Pd₈SnAs₂(100) surface (P1̄, triclinic), 4.5 Å film; DFT-PBEsol; density of states within about 0.2 eV of the Fermi energy 0.405 states/eV per atom
Sc₂Pd₂Ag(100) surface (P4/mbm, tetragonal), 3.7 Å film; DFT (r2SCAN) (remark: doubtful); density of states within about 0.2 eV of the Fermi energy 0.802 states/eV per atom
Ti₆NiAs₂, (101̄0)-oriented slab, about 12 Å thick (on the ordered crystal's own axes), with Hf for the outermost Ti; hybrid DFT (HSE06); density of states within about 0.2 eV of the Fermi energy 0.449 states/eV per atom; near-EF spin polarization -0.79 %; maximum spin magnetic moment on a single atom 0.465 Bohr magnetons
Mn2Co3Al (Cmmm), (010) surface, 17.8 Å film; DFT-PBEsol; density of states within about 0.2 eV of the Fermi energy 0.655 states/eV per atom; near-EF spin polarization 38.81 %; maximum spin magnetic moment on a single atom 3.012 Bohr magnetons
Ta₂AlC (R3m, rhombohedral); MS-B86bl; density of states within about 0.2 eV of the Fermi energy 0.325 states/eV per atom; mean magnitude of the group velocity on the Fermi surface 5.796 10⁵ m/s
Sr2Pt2GaAl (Ibam), (110) surface, 11.4 Å film; DFT-PBEsol; density of states within about 0.2 eV of the Fermi energy 0.604 states/eV per atom
BaAuGa₂, (001)-oriented slab, about 14 Å thick (on the ordered crystal's own axes), with Al for the outermost Ga; hybrid DFT (HSE06); density of states within about 0.2 eV of the Fermi energy 0.459 states/eV per atom
SrMg₂Ag₄, (100)-oriented slab, about 11 Å thick (on the ordered crystal's own axes); hybrid DFT (HSE06) (remark: doubtful); density of states within about 0.2 eV of the Fermi energy 0.388 states/eV per atom
FeCo₈ (I4/mmm, tetragonal); DFT (r2SCAN); density of states within about 0.2 eV of the Fermi energy 0.681 states/eV per atom; near-EF spin polarization -64.07 %; maximum spin magnetic moment on a single atom 2.823 Bohr magnetons
YPd₂Si₂, (100)-oriented slab, about 8 Å thick, with Ni for the outermost Pd; HSEsol (remark: doubtful); density of states within about 0.2 eV of the Fermi energy 0.435 states/eV per atom
Cu₃SbTe₄(010) surface (Pmn2₁, orthorhombic), 14.6 Å film; r2SCAN+D3(BJ)-ATM; density of states within about 0.2 eV of the Fermi energy 0.507 states/eV per atom
Po (Pm-3m), (311) surface, 6.0 Å film; DFT-PBEsol; density of states within about 0.2 eV of the Fermi energy 0.301 states/eV per atom
Hf2Ta2C3 (C2/m); DFT-PBEsol; density of states within about 0.2 eV of the Fermi energy 0.283 states/eV per atom; polycrystalline shear modulus in the Voigt-Reuss-Hill approximation 155.0 GPa; Young's modulus E in the Hill approximation 380.8 GPa; Hill-averaged Poisson ratio 0.228; longitudinal sound velocity vl (polycrystalline) 5.662 km/s; transverse sound velocity vt of the polycrystalline aggregate 3.360 km/s
Mg₄IrCu₂, (0001)-oriented slab, about 14 Å thick (on the ordered crystal's own axes), with In for the outermost Mg; optB88-vdW; density of states within about 0.2 eV of the Fermi energy 0.447 states/eV per atom
Nb₄CrN₅(110) surface (I4/m, tetragonal), 9.7 Å film; r2SCAN+rVV10; density of states within about 0.2 eV of the Fermi energy 0.399 states/eV per atom; near-EF spin polarization 4.24 %; maximum spin magnetic moment on a single atom 2.508 Bohr magnetons
AgCu₄(001) surface (C2/m, monoclinic), 12.4 Å film; hybrid DFT (HSE06) (remark: doubtful); density of states within about 0.2 eV of the Fermi energy 0.271 states/eV per atom